Computed values

Crystal, Symmetry, Case, Method, Remark, Electron band mass [m₀]
Cd₇HgSe₇Te, P3m1, -, r2SCAN, doubtful: the gap is so narrow that the bands may be inverted, 0.07
Cs2La2TeSe3, P3m1, "+3% biaxial strain in the (11-20) plane, other dimensions held", PBEsol, doubtful, 0.60
C₅H₇N₁₁O₆, P1̄, -, HSE06+D3(BJ), doubtful: the cell isn't fully relaxed, 4.40
BaSr₂Ti₃O₉, P3̄m1, +2.4% biaxial strain in the (0001) plane, r2SCAN, -, 0.63